Computed values

rev-vdW-DF2 gives CaPbBr4 (P21212, No. 18) a heat of formation of -1.49 eV per atom.

r²SCAN+rVV10 gives LiCuNb2O6 (R3, No. 146) a heat of formation of -2.48 eV per atom.

r²SCAN+rVV10 gives K3P4F3 (P2/m, No. 10) a heat of formation of -1.72 eV per atom.

r2SCAN gives lithium zinc phosphate (Pnma, No. 62) a heat of formation of -2.31 eV per atom.

PBEsol predicts that AuSb3 (R-3m, No. 166) has a heat of formation of -0.03 eV per atom.

HSE06 gives ZnAlSbSe (R3m, No. 160) a heat of formation of -0.56 eV per atom.

r²SCAN+rVV10 gives LaThBeSi3 (Imm2) a heat of formation of -0.70 eV per atom.

r2SCAN predicts that beryllium (P6/mmm, No. 191) has a heat of formation of 0.19 eV per atom.

r2SCAN predicts that barium metasilicate (Cmc21, No. 36) has a heat of formation of -3.22 eV per atom. Experimentally, BaSiO3 (P212121) has a formation enthalpy of -1597 kJ/mol (298 K).

r²SCAN+rVV10 gives Hf4PdAl (I422) a heat of formation of -0.36 eV per atom.

r2SCAN predicts that Ca6HgSI6Br6 (R-3, No. 148) has a heat of formation of -1.85 eV per atom.

r²SCAN+rVV10 gives Rb2At6IBr (P1, No. 1) a heat of formation of -0.68 eV per atom.

r2SCAN gives bismuth diselenide (C2/m, No. 12) a heat of formation of -0.33 eV per atom.

r2SCAN predicts that RhIrSi2 (P21/m, No. 11) has a heat of formation of -0.80 eV per atom.

r2SCAN predicts that MgWC2 (R-3m, No. 166) has a heat of formation of 0.24 eV per atom.

optB86b-vdW predicts that Cd5Se4I2 (Pm, No. 6) has a heat of formation of -0.53 eV per atom.